First-principles data

We ran PBEsol on alpha-Ti (space group P6_3/mmc) and found that its lowest zone-center optical phonon frequency (negative if imaginary) is 127.1 1/cm. We ran WC on VRu2NiSi4 (vanadium ruthenium nickel silicide) (space group Pm) (cell parameters taken from HfRu2NiSi4) and found that its degree of spin polarisation around E_F is 31.18 % and its maximum atom-resolved spin moment is 0.841 Bohr magnetons. We ran PBE on MgZnTe2O8 (space group P2) (cell parameters taken from MgZnW2O8) and found that its avg. NN distance r_NN is 1.937 Å and its mean Te-site bond distance (CN = 6) is 1.974 Å. When ZnTe (space group F-43m) is calculated with HSE06+SOC, the calculated smallest direct gap is 1.798 eV. In the lab, it shows a band gap of 2.26 eV (bulk). When a sheet of ZrSnSe4 is calculated with PBE, the workfunction is 5.88 eV. We ran MACE-MPA-0+D3(BJ) (machine-learned potential) on Zr2GeSiO8 (space group I-4) (+2.4% uniaxial deformation along [110]) and found that its atomic volume is 10.5 Å³/atom. We ran r2SCAN on Cd4Bi6ICl (space group C2) and found that its atomic volume is 36.0 Å³/atom. When K2TaSbO6 (space group Fm-3m) is calculated with r2SCAN, the G_Hill is 131.9 GPa, the VRH-averaged elastic modulus E is 322.2 GPa, the c11 is 419.6 GPa, the c12 is 78.85 GPa and the c44 is 111.1 GPa. When PbFCl-type SrFCl (-1.5% uniaxial deformation along [100]) is calculated with LDA, the calculated band-gap energy is 5.55 eV. We ran PBE on AuAg2In2 (space group Aea2) (at 2 GPa) and found that its calculated band-gap energy is 0.00 eV. When Ti5NiSnGe (titanium nickel tin germanide) (space group Amm2) is calculated with PET-OMat-S (machine-learned potential), the atomic volume is 16.5 Å³/atom. We ran revPBE+D3(BJ) on Sr3ZnHF7 (space group Amm2) (remark: doubtful) and found that its effective mass of electrons is 1.28 m₀.